Relaxed structures from a DFT study of a Si vacancy near the interface of nitrided SiO2 on the polar faces of 4H-SiC

They can include metastable forms and reference structures, such as a clean host or a free molecule. Learned potentials proposed many of the starting structures, and made any amorphous part.

A periodic cell (C83H3N13O62Si121, charge -1, net moment 1 μB), relaxed in r2SCAN:
282
Lattice="11.0972 0 0 -0.4268 11.089 0 -0.4669 -0.38 26.8402" pbc="T T T"
C 7.981 0.703 0.539
C 2.025 2.054 0.719
C 3.293 7.284 0.704
C 0.22 7.936 0.657
C 10.128 2.945 0.788
C 6.342 6.519 0.765
N 5.393 9.561 0.845
N 5.003 1.376 0.926
C 1.217 5.051 0.866
N 8.379 8.787 0.88
N 2.444 10.247 0.942
N 10.54 10.968 0.892
N 7.094 3.608 0.972
N 4.194 4.282 0.975
N 9.251 5.826 1.003
Si 9.721 1.123 1.323
Si 5.03 7.856 1.297
Si 1.996 8.546 1.336
Si 10.054 9.281 1.273
Si 7.11 10.009 1.258
Si 1.567 0.318 1.371
Si 6.681 1.901 1.361
Si 3.757 2.585 1.371
Si 0.758 3.327 1.435
Si 8.778 4.136 1.44
Si 5.844 4.776 1.443
Si 2.944 5.511 1.433
Si 8.054 7.083 1.411
Si 4.136 10.754 1.369
Si -0.156 6.247 1.466
C 10.303 9.066 3.106
C 6.979 9.995 3.121
C 9.709 1.281 3.163
C 6.703 1.864 3.248
C 5 7.768 3.209
C 2.014 8.489 3.232
C 1.574 0.377 3.256
C 3.71 2.592 3.265
C 0.752 3.327 3.3
C 8.822 4.098 3.306
C 5.854 4.83 3.308
C 2.885 5.56 3.3
C -0.112 6.266 3.318
C 7.981 7.06 3.283
C 4.132 10.741 3.256
Si 6.287 0.148 3.885
Si 3.279 0.87 3.895
Si 0.279 1.584 3.894
Si 8.402 2.34 3.897
Si 5.425 3.091 3.903
Si 2.451 3.828 3.916
Si 10.546 4.546 3.923
Si 7.556 5.336 3.925
Si 4.583 6.065 3.908
Si 1.593 6.783 3.908
Si 9.688 7.526 3.91
Si 6.721 8.316 3.869
Si 3.724 9.008 3.867
Si 0.733 9.742 3.881
C 6.271 0.141 5.785
C 3.287 0.875 5.793
C 0.299 1.609 5.785
C 8.408 2.357 5.789
C 5.43 3.096 5.794
C 2.446 3.836 5.803
C 10.548 4.568 5.806
C 7.556 5.329 5.809
C 4.579 6.065 5.799
C 1.587 6.791 5.801
C 9.69 7.535 5.793
C 6.694 8.284 5.776
C 3.712 9.005 5.778
C 0.729 9.736 5.774
C 8.832 10.483 5.888
Si 1.574 0.371 6.396
Si 9.68 1.092 6.375
Si 6.709 1.858 6.413
Si 3.725 2.601 6.41
Si 0.732 3.331 6.407
Si 8.831 4.083 6.405
Si 5.852 4.826 6.42
Si 2.875 5.564 6.414
Si -0.13 6.305 6.407
Si 7.979 7.058 6.415
Si 4.999 7.788 6.415
Si 2.006 8.516 6.418
Si 10.1 9.274 6.388
Si 7.147 10.008 6.387
Si 4.143 10.732 6.41
C 1.582 0.367 8.283
C 9.691 1.12 8.285
C 6.704 1.865 8.311
C 3.731 2.605 8.295
C 0.736 3.34 8.296
C 8.827 4.094 8.285
C 5.847 4.824 8.315
C 2.877 5.565 8.299
C -0.132 6.31 8.291
C 7.981 7.049 8.315
C 4.991 7.78 8.315
C 2.006 8.513 8.324
C 10.126 9.256 8.314
C 7.114 9.995 8.313
C 4.136 10.729 8.315
Si -0.124 -0.103 8.927
Si 7.989 0.629 8.929
Si 4.997 1.368 8.938
Si 2.031 2.081 8.887
Si 10.092 2.842 8.871
Si 7.131 3.595 8.934
Si 4.144 4.329 8.947
Si 1.163 5.097 8.89
Si 9.267 5.81 8.93
Si 6.273 6.552 8.942
Si 8.412 8.781 8.934
Si 5.419 9.499 8.948
Si 3.288 7.283 8.955
Si 0.291 8.025 8.951
Si 2.427 10.238 8.951
C 10.086 2.844 10.727
C -0.11 -0.093 10.845
C 7.987 0.638 10.837
C 4.991 1.369 10.84
C 2.043 2.072 10.755
C 7.137 3.601 10.836
C 1.165 5.11 10.758
C 9.271 5.806 10.84
C 6.274 6.549 10.845
C 8.414 8.783 10.839
C 4.146 4.331 10.862
C 3.279 7.274 10.869
C 0.281 8.02 10.869
C 5.41 9.487 10.857
C 2.422 10.232 10.871
Si 0.731 3.339 11.158
Si 9.708 1.148 11.438
Si 6.7 1.876 11.444
Si 8.865 4.07 11.441
Si 7.99 7.054 11.44
Si 1.587 0.398 11.502
Si 3.704 2.603 11.465
Si 5.865 4.826 11.48
Si 2.844 5.544 11.492
Si -0.121 6.28 11.491
Si 4.985 7.756 11.496
Si 1.984 8.499 11.492
Si 10.118 9.285 11.476
Si 7.118 10.003 11.456
Si 4.138 10.729 11.466
C 0.735 3.333 12.886
C 9.725 1.176 13.344
C 6.684 1.888 13.319
C 7.998 7.062 13.31
C 3.688 2.615 13.381
C 8.9 4.056 13.368
C 5.903 4.836 13.402
C 2.825 5.507 13.438
C 4.968 7.727 13.425
C 1.968 8.491 13.383
C 10.113 9.317 13.394
C 7.11 10.013 13.35
C 4.136 10.717 13.363
C 1.591 0.421 13.503
C -0.129 6.257 13.453
Si 0.358 1.843 13.908
Si 8.406 2.363 13.933
Si 2.213 3.74 13.899
Si -0.374 4.387 13.909
Si 7.661 5.336 13.932
Si 3.685 8.988 13.938
Si 6.255 0.164 13.952
Si 3.333 0.892 14.015
Si 5.423 3.131 13.994
Si 9.677 7.588 13.962
Si 6.699 8.269 13.979
Si 8.805 10.558 13.951
Si 4.552 5.968 14.061
Si 1.567 6.737 14.088
Si 0.717 9.75 14.077
C 0.735 3.305 15.207
H 6.712 8.261 15.461
O 3.638 0.974 15.645
O 8.388 2.196 15.577
O 7.948 5.46 15.552
O 3.49 8.949 15.566
O 8.556 10.742 15.592
N 6.301 0.412 15.701
O 4.552 5.687 15.708
N 9.507 7.783 15.679
N 5.377 3.108 15.761
N 0.737 9.437 15.832
N 1.633 6.803 15.873
Si 7.924 0.758 16.2
Si 5.059 1.469 16.301
H 0.72 3.279 16.297
Si 2.134 8.446 16.301
Si 8.986 6.329 16.438
Si 5.013 4.5 16.738
O 10.356 5.452 16.716
Si -0.621 8.783 16.707
Si 0.611 6.265 17.184
O 6.125 5.173 17.723
O 0.03 7.692 17.737
O 7.919 0.869 17.781
O 3.917 3.937 17.84
O 8.226 6.781 17.764
O 2.593 8.431 17.831
O 9.758 9.696 17.838
O 4.909 1.521 17.921
Si 6.878 6.351 18.53
O 1.164 5.661 18.61
O 5.956 7.675 18.699
O 0.284 0.655 18.832
Si 3.999 2.595 18.761
O 2.516 1.995 18.977
Si 10.011 10.476 19.226
Si 7.623 0.388 19.285
O 6.031 10.341 19.334
Si 2.469 8.859 19.368
O 2.078 10.428 19.386
Si 1.722 0.745 19.579
O 9.006 -0.234 19.801
Si 5.538 8.837 19.751
O 7.439 5.807 19.938
Si 0.689 6.375 20.029
O 3.948 8.779 20.004
O 7.409 1.74 20.14
O 10.147 6.214 20.124
O 1.433 7.84 20.1
O 4.628 2.814 20.224
O -0.376 9.811 20.562
Si 8.807 5.522 20.76
O 8.928 3.893 20.874
O 6.229 8.441 21.149
O 1.41 0.869 21.178
Si 7.918 2.709 21.349
O 1.21 5.644 21.382
Si 5.128 2.614 21.747
Si 0.207 10.673 21.836
O 6.547 3.385 21.91
O 5.441 1.069 22.146
O 8.567 6.147 22.218
O 7.594 10.418 22.16
O 8.651 1.828 22.496
Si 6.602 9.201 22.512
O 10.52 0.036 22.777
O 3.982 3.11 22.755
O 1.264 9.904 22.793
Si 8.964 0.321 23.01
Si 1.296 5.775 22.99
O 5.303 9.809 23.247
O 2.334 6.924 23.444
Si 5.279 0.24 23.532
O 1.839 4.369 23.543
Si 7.732 6.607 23.503
O 7.329 8.158 23.462
O 6.409 5.691 23.673
O -0.11 6.108 23.698
O 3.716 0.23 23.853
Si 3.186 3.654 24.045
Si 2.038 10.357 24.156
O 8.61 0 24.57
O 4.592 7.309 24.648
O 6.14 0.873 24.766
O 4.208 4.671 24.776
Si 5.299 5.858 24.83
O 8.65 6.541 24.808
Si 2.998 7.521 24.786
O 2.585 9.059 24.919
O 1.506 0.129 25.117
O 2.646 2.526 25.067
Si 10.139 6.038 25.08
O -0.053 2.15 25.201
O 8.273 2.36 25.332
O 9.983 4.458 25.432
Si 7.598 0.864 25.523
Si 1.42 1.646 25.69
Si 9.735 2.905 25.82
O 2.558 6.697 26.117
O -0.242 7.118 26.087
O 6.124 5.881 26.208
H 0.796 4.675 26.616

A periodic cell (C83H3N13O62Si121, net moment 2 μB), relaxed in r2SCAN:
282
Lattice="11.0972 0 0 -0.4268 11.089 0 -0.4669 -0.38 26.8402" pbc="T T T"
C 7.985 0.708 0.526
C 2.026 2.057 0.714
C 3.295 7.288 0.697
C 0.223 7.939 0.652
C 10.132 2.953 0.776
C 6.346 6.518 0.759
N 5.006 1.378 0.925
C 1.22 5.056 0.861
N 8.382 8.79 0.876
N 5.406 9.566 0.86
N 2.451 10.251 0.945
N 10.541 10.971 0.892
N 7.096 3.609 0.971
N 4.196 4.284 0.975
N 9.253 5.829 1.002
Si 7.121 10.015 1.224
Si 9.727 1.136 1.279
Si 5.034 7.853 1.288
Si 2 8.549 1.329
Si 10.057 9.282 1.266
Si 1.573 0.323 1.361
Si 6.682 1.905 1.35
Si 3.757 2.589 1.364
Si 0.763 3.331 1.422
Si 8.779 4.14 1.427
Si 5.844 4.778 1.438
Si 2.947 5.514 1.428
Si 8.055 7.082 1.404
Si 4.139 10.761 1.365
Si -0.152 6.25 1.458
C 9.714 1.327 3.13
C 10.289 9.074 3.109
C 6.974 9.997 3.112
C 6.702 1.867 3.245
C 5 7.772 3.204
C 2.01 8.49 3.228
C 1.576 0.376 3.252
C 3.71 2.592 3.261
C 0.751 3.331 3.291
C 8.825 4.103 3.298
C 5.854 4.831 3.305
C 2.886 5.562 3.296
C -0.111 6.269 3.313
C 7.982 7.06 3.28
C 4.138 10.738 3.254
Si 6.277 0.164 3.892
Si 3.282 0.873 3.897
Si 0.3 1.595 3.89
Si 8.388 2.363 3.894
Si 5.42 3.095 3.902
Si 2.453 3.83 3.914
Si 10.547 4.551 3.92
Si 7.553 5.335 3.924
Si 4.583 6.063 3.909
Si 1.593 6.783 3.907
Si 9.689 7.521 3.908
Si 6.718 8.298 3.872
Si 3.721 9.008 3.868
Si 0.733 9.742 3.88
C 6.269 0.142 5.787
C 3.284 0.874 5.791
C 0.298 1.607 5.779
C 8.405 2.357 5.784
C 5.428 3.095 5.793
C 2.445 3.834 5.799
C 10.547 4.566 5.802
C 7.554 5.328 5.806
C 4.577 6.063 5.797
C 1.587 6.789 5.799
C 9.688 7.531 5.792
C 6.692 8.28 5.775
C 3.711 9.004 5.776
C 0.728 9.735 5.774
C 8.825 10.476 5.981
Si 1.576 0.369 6.402
Si 9.688 1.129 6.393
Si 6.703 1.862 6.422
Si 3.724 2.601 6.415
Si 0.734 3.335 6.409
Si 8.831 4.088 6.408
Si 5.85 4.825 6.425
Si 2.874 5.562 6.418
Si -0.127 6.3 6.411
Si 7.978 7.052 6.422
Si 4.991 7.782 6.42
Si 2.008 8.511 6.422
Si 10.127 9.242 6.415
Si 7.104 9.993 6.419
Si 4.135 10.73 6.416
C 1.58 0.365 8.283
C 9.688 1.112 8.287
C 6.703 1.864 8.312
C 3.73 2.604 8.294
C 0.734 3.337 8.292
C 8.825 4.091 8.283
C 5.846 4.822 8.314
C 2.876 5.562 8.298
C -0.134 6.307 8.29
C 7.979 7.046 8.316
C 4.989 7.777 8.315
C 2.005 8.51 8.324
C 10.123 9.253 8.321
C 7.111 9.992 8.323
C 4.134 10.727 8.315
Si -0.12 -0.105 8.938
Si 7.982 0.63 8.94
Si 4.994 1.367 8.944
Si 2.031 2.079 8.893
Si 10.092 2.844 8.876
Si 7.129 3.594 8.941
Si 1.162 5.094 8.895
Si 9.266 5.807 8.937
Si 6.27 6.548 8.949
Si 8.409 8.774 8.946
Si 4.142 4.327 8.952
Si 3.286 7.278 8.961
Si 0.294 8.018 8.961
Si 5.41 9.494 8.96
Si 2.425 10.236 8.959
C 10.085 2.839 10.726
C -0.112 -0.096 10.846
C 7.985 0.635 10.839
C 4.99 1.367 10.841
C 2.042 2.07 10.755
C 7.136 3.599 10.837
C 1.163 5.107 10.758
C 9.27 5.803 10.841
C 6.273 6.547 10.846
C 8.412 8.781 10.842
C 4.145 4.329 10.863
C 3.277 7.271 10.87
C 0.279 8.017 10.87
C 5.408 9.485 10.859
C 2.42 10.23 10.872
Si 0.731 3.336 11.163
Si 9.707 1.146 11.445
Si 8.863 4.067 11.448
Si 7.988 7.05 11.446
Si 1.587 0.396 11.51
Si 6.697 1.874 11.45
Si 3.702 2.601 11.471
Si 5.863 4.824 11.486
Si 2.843 5.541 11.498
Si -0.122 6.276 11.498
Si 4.983 7.752 11.503
Si 1.984 8.497 11.497
Si 10.117 9.282 11.484
Si 7.116 10.001 11.464
Si 4.136 10.728 11.473
C 0.733 3.33 12.888
C 9.724 1.173 13.345
C 6.682 1.886 13.32
C 7.997 7.06 13.312
C 3.687 2.613 13.382
C 8.899 4.053 13.369
C 5.902 4.834 13.402
C 2.824 5.505 13.438
C 4.967 7.725 13.426
C 1.967 8.488 13.383
C 10.111 9.315 13.396
C 7.108 10.011 13.353
C 4.134 10.715 13.364
C 1.59 0.419 13.504
C -0.13 6.254 13.454
Si 0.356 1.84 13.912
Si 8.404 2.361 13.937
Si 2.212 3.738 13.903
Si -0.376 4.385 13.914
Si 7.66 5.333 13.936
Si 3.683 8.986 13.941
Si 6.254 0.162 13.958
Si 3.332 0.89 14.02
Si 5.421 3.13 14
Si 9.675 7.586 13.968
Si 6.697 8.265 13.983
Si 8.803 10.556 13.956
Si 4.55 5.966 14.066
Si 1.566 6.735 14.093
Si 0.717 9.747 14.082
C 0.734 3.302 15.209
H 6.709 8.258 15.465
O 3.637 0.972 15.646
O 8.388 2.194 15.578
O 7.949 5.457 15.552
O 3.488 8.948 15.566
O 8.554 10.74 15.593
N 6.3 0.412 15.703
O 4.552 5.685 15.708
N 9.504 7.782 15.681
N 5.376 3.107 15.762
N 0.737 9.434 15.832
N 1.633 6.801 15.872
Si 7.923 0.756 16.206
Si 5.057 1.468 16.306
H 0.718 3.277 16.299
Si 2.135 8.443 16.306
Si 8.986 6.326 16.443
Si 5.012 4.5 16.742
O 10.358 5.45 16.71
Si -0.622 8.782 16.711
Si 0.612 6.261 17.186
O 6.126 5.173 17.724
O 0.031 7.689 17.736
O 7.919 0.869 17.785
O 3.913 3.937 17.839
O 8.226 6.779 17.766
O 2.596 8.423 17.833
O 9.758 9.696 17.838
O 4.908 1.523 17.924
Si 6.877 6.35 18.534
O 1.166 5.658 18.609
O 5.955 7.675 18.699
O 0.282 0.656 18.837
Si 3.996 2.597 18.763
O 2.516 1.994 18.98
Si 10.011 10.475 19.228
Si 7.622 0.386 19.289
O 6.03 10.341 19.335
Si 2.47 8.857 19.369
O 2.076 10.425 19.379
Si 1.724 0.743 19.579
O 9.005 -0.238 19.805
Si 5.537 8.837 19.751
O 7.44 5.809 19.942
Si 0.692 6.374 20.028
O 3.948 8.78 20.007
O 7.409 1.739 20.145
O 10.151 6.213 20.125
O 1.434 7.838 20.101
O 4.629 2.823 20.224
O -0.376 9.806 20.563
Si 8.81 5.523 20.758
O 8.93 3.895 20.875
O 1.418 0.861 21.181
O 6.229 8.441 21.15
Si 7.921 2.71 21.348
O 1.217 5.642 21.381
Si 5.13 2.618 21.743
Si 0.21 10.666 21.834
O 6.551 3.383 21.916
O 5.432 1.07 22.141
O 8.574 6.149 22.219
O 7.59 10.423 22.161
O 8.658 1.832 22.497
Si 6.601 9.203 22.509
O 10.524 0.032 22.778
O 3.987 3.116 22.757
O 1.263 9.896 22.798
Si 8.97 0.323 23
Si 1.306 5.778 22.985
O 5.303 9.81 23.25
O 2.352 6.921 23.441
Si 5.275 0.24 23.523
Si 7.734 6.614 23.497
O 7.329 8.164 23.464
O 1.838 4.373 23.552
O 6.41 5.697 23.672
O -0.097 6.124 23.697
O 3.714 0.228 23.861
Si 3.19 3.659 24.043
Si 2.037 10.353 24.155
O 8.617 0.011 24.567
O 4.599 7.315 24.679
O 6.136 0.88 24.761
O 4.208 4.676 24.783
Si 5.304 5.859 24.829
O 8.651 6.546 24.807
Si 3.002 7.522 24.785
O 2.582 9.057 24.93
O 1.507 0.126 25.124
O 2.652 2.53 25.071
Si 10.142 6.051 25.068
O -0.051 2.154 25.196
O 8.27 2.375 25.33
O 9.992 4.47 25.433
Si 7.596 0.876 25.498
Si 1.424 1.648 25.677
Si 9.738 2.916 25.8
O 2.55 6.697 26.118
O -0.245 7.128 26.088
O 6.135 5.869 26.209
H 0.801 4.682 26.611

A periodic cell (C83H3N13O62Si121, charge -2, net moment 2 μB), relaxed in r2SCAN:
282
Lattice="11.0972 0 0 -0.4268 11.089 0 -0.4669 -0.38 26.8402" pbc="T T T"
C 7.984 0.698 0.54
C 2.03 2.056 0.721
C 3.291 7.287 0.717
C 0.208 7.948 0.658
C 10.131 2.946 0.788
C 6.337 6.519 0.772
N 5.388 9.556 0.843
N 5.006 1.374 0.929
C 1.216 5.054 0.871
N 8.37 8.777 0.865
N 2.444 10.246 0.944
N 10.55 10.978 0.875
N 7.097 3.606 0.973
N 4.196 4.281 0.977
N 9.25 5.825 1.002
Si 9.737 1.115 1.313
Si 5.027 7.856 1.313
Si 10.052 9.284 1.329
Si 7.114 9.994 1.254
Si 1.563 0.315 1.375
Si 6.684 1.898 1.366
Si 3.76 2.584 1.377
Si 0.761 3.33 1.441
Si 8.783 4.139 1.444
Si 5.846 4.776 1.448
Si 2.943 5.512 1.44
Si 8.054 7.088 1.412
Si 1.979 8.547 1.354
Si 4.134 10.748 1.375
Si -0.157 6.263 1.476
C 9.717 1.302 3.15
C 10.247 9.128 3.109
C 6.965 9.991 3.112
C 5.011 7.767 3.22
C 2.032 8.49 3.247
C 1.577 0.371 3.255
C 6.707 1.862 3.252
C 3.714 2.589 3.27
C 0.755 3.321 3.304
C 8.827 4.096 3.309
C 5.86 4.83 3.312
C 2.89 5.557 3.305
C -0.11 6.26 3.325
C 7.991 7.06 3.281
C 4.136 10.737 3.261
Si 0.685 9.72 3.847
Si 6.288 0.147 3.891
Si 3.276 0.862 3.895
Si 0.289 1.575 3.896
Si 8.404 2.343 3.903
Si 5.428 3.09 3.905
Si 2.453 3.826 3.918
Si 10.553 4.551 3.924
Si 7.567 5.343 3.924
Si 4.588 6.065 3.911
Si 1.593 6.788 3.905
Si 9.71 7.583 3.877
Si 6.734 8.313 3.871
Si 3.726 9.002 3.873
C 6.272 0.142 5.792
C 3.286 0.874 5.796
C 0.295 1.607 5.789
C 8.409 2.358 5.795
C 5.43 3.097 5.798
C 2.446 3.836 5.806
C 10.549 4.569 5.81
C 7.559 5.331 5.811
C 4.58 6.067 5.803
C 1.589 6.792 5.803
C 9.692 7.545 5.784
C 6.698 8.29 5.781
C 3.714 9.007 5.786
C 0.721 9.736 5.766
C 8.82 10.493 5.89
Si 1.568 0.363 6.386
Si 9.672 1.071 6.38
Si 6.711 1.858 6.413
Si 3.725 2.599 6.408
Si 0.728 3.328 6.405
Si 8.833 4.083 6.403
Si 5.855 4.829 6.418
Si 2.874 5.567 6.412
Si -0.135 6.317 6.397
Si 7.989 7.067 6.404
Si 5.004 7.794 6.414
Si 1.997 8.523 6.409
Si 10.079 9.296 6.374
Si 7.168 10.018 6.391
Si 4.145 10.732 6.41
C 1.58 0.368 8.284
C 9.692 1.13 8.299
C 6.705 1.867 8.316
C 3.731 2.607 8.298
C 0.736 3.343 8.3
C 8.827 4.097 8.289
C 5.848 4.827 8.318
C 2.877 5.566 8.301
C -0.133 6.314 8.291
C 7.982 7.053 8.315
C 4.991 7.782 8.319
C 2.005 8.515 8.325
C 10.127 9.257 8.32
C 7.106 9.996 8.328
C 4.135 10.731 8.321
Si -0.127 -0.102 8.924
Si 7.991 0.629 8.929
Si 4.997 1.369 8.936
Si 2.03 2.081 8.884
Si 10.092 2.844 8.874
Si 7.132 3.597 8.932
Si 4.144 4.331 8.943
Si 1.161 5.1 8.886
Si 9.267 5.815 8.925
Si 6.275 6.556 8.938
Si 3.287 7.286 8.95
Si 0.288 8.031 8.947
Si 8.413 8.787 8.93
Si 2.425 10.24 8.947
Si 5.419 9.501 8.951
C 10.086 2.85 10.734
C -0.111 -0.089 10.85
C 7.986 0.641 10.844
C 4.991 1.371 10.844
C 2.043 2.075 10.757
C 7.138 3.604 10.84
C 1.165 5.112 10.759
C 9.271 5.81 10.842
C 6.275 6.552 10.848
C 8.413 8.786 10.844
C 4.146 4.334 10.864
C 3.279 7.276 10.872
C 0.282 8.021 10.873
C 5.406 9.489 10.865
C 2.42 10.234 10.875
Si 0.731 3.342 11.157
Si 9.708 1.152 11.436
Si 6.7 1.878 11.443
Si 8.865 4.074 11.44
Si 7.99 7.057 11.438
Si 1.586 0.4 11.498
Si 3.703 2.605 11.462
Si 5.865 4.829 11.477
Si 2.844 5.547 11.488
Si -0.121 6.284 11.487
Si 4.984 7.758 11.495
Si 1.983 8.501 11.49
Si 10.118 9.287 11.473
Si 7.118 10.005 11.454
Si 4.136 10.731 11.466
C 0.737 3.335 12.887
C 9.725 1.179 13.348
C 6.684 1.891 13.322
C 7.998 7.065 13.313
C 3.688 2.617 13.383
C 8.9 4.059 13.372
C 5.903 4.839 13.405
C 2.825 5.51 13.44
C 4.968 7.729 13.429
C 1.968 8.493 13.387
C 10.113 9.319 13.398
C 7.11 10.015 13.354
C 4.134 10.72 13.367
C 1.591 0.424 13.508
C -0.129 6.259 13.456
Si 0.357 1.845 13.908
Si 8.406 2.366 13.933
Si 2.214 3.743 13.9
Si -0.374 4.39 13.908
Si 7.661 5.338 13.932
Si 3.685 8.991 13.938
Si 6.255 0.165 13.95
Si 3.332 0.895 14.016
Si 5.422 3.134 13.993
Si 9.677 7.59 13.96
Si 6.699 8.271 13.979
Si 8.805 10.561 13.95
Si 4.551 5.971 14.061
Si 1.567 6.74 14.086
Si 0.717 9.753 14.076
C 0.735 3.308 15.209
H 6.713 8.262 15.462
O 3.636 0.977 15.649
O 8.386 2.199 15.58
O 7.947 5.462 15.555
O 3.491 8.951 15.569
O 8.556 10.743 15.595
N 6.3 0.413 15.703
O 4.551 5.689 15.711
N 9.508 7.784 15.681
N 5.377 3.109 15.763
N 0.737 9.441 15.835
N 1.632 6.806 15.875
Si 7.923 0.759 16.198
Si 5.059 1.47 16.3
H 0.718 3.284 16.299
Si 2.134 8.448 16.299
Si 8.986 6.331 16.437
Si 5.012 4.5 16.736
O 10.354 5.454 16.723
Si -0.62 8.784 16.707
Si 0.611 6.268 17.184
O 6.125 5.173 17.724
O 0.029 7.695 17.74
O 7.92 0.869 17.781
O 3.918 3.938 17.843
O 8.225 6.784 17.764
O 2.591 8.435 17.832
O 9.758 9.695 17.84
O 4.909 1.521 17.921
Si 6.879 6.35 18.53
O 1.165 5.664 18.61
O 5.956 7.674 18.701
O 0.288 0.655 18.828
Si 4.001 2.595 18.761
O 2.518 1.996 18.978
Si 10.014 10.477 19.226
Si 7.624 0.39 19.285
O 6.035 10.339 19.334
Si 2.47 8.86 19.369
O 2.082 10.43 19.391
Si 1.724 0.747 19.581
O 9.009 -0.228 19.8
Si 5.54 8.836 19.754
O 7.442 5.804 19.935
Si 0.69 6.375 20.031
O 3.95 8.779 20.003
O 7.41 1.743 20.137
O 10.148 6.213 20.126
O 1.433 7.841 20.1
O 4.631 2.811 20.224
O -0.372 9.814 20.562
Si 8.807 5.522 20.764
O 8.928 3.892 20.874
O 1.406 0.874 21.178
O 6.231 8.44 21.151
Si 7.918 2.707 21.351
O 1.217 5.642 21.378
Si 5.129 2.611 21.749
Si 0.208 10.675 21.84
O 6.547 3.385 21.908
O 5.448 1.067 22.145
O 8.562 6.151 22.216
O 7.599 10.412 22.154
O 8.651 1.823 22.491
Si 6.606 9.198 22.515
O 10.517 0.037 22.776
O 3.98 3.103 22.75
O 1.268 9.907 22.79
Si 8.961 0.317 23.014
Si 1.289 5.77 22.991
O 5.308 9.81 23.244
O 2.313 6.926 23.45
Si 5.284 0.24 23.535
O 1.842 4.364 23.533
Si 7.735 6.603 23.513
O 7.331 8.155 23.462
O 6.415 5.683 23.675
O -0.127 6.085 23.678
O 3.718 0.23 23.843
Si 3.185 3.649 24.045
Si 2.042 10.359 24.159
O 8.601 -0.01 24.567
O 4.589 7.303 24.598
O 6.143 0.874 24.765
O 4.211 4.665 24.765
Si 5.296 5.86 24.826
O 8.657 6.54 24.81
Si 2.999 7.519 24.787
O 2.594 9.06 24.912
O 1.509 0.131 25.111
O 2.645 2.521 25.061
Si 10.146 6.031 25.084
O -0.051 2.146 25.2
O 8.281 2.349 25.327
O 9.98 4.449 25.418
Si 7.6 0.858 25.534
Si 1.42 1.645 25.701
Si 9.738 2.901 25.826
O 2.593 6.695 26.121
O -0.21 7.092 26.075
O 6.106 5.897 26.206
H 0.798 4.677 26.621
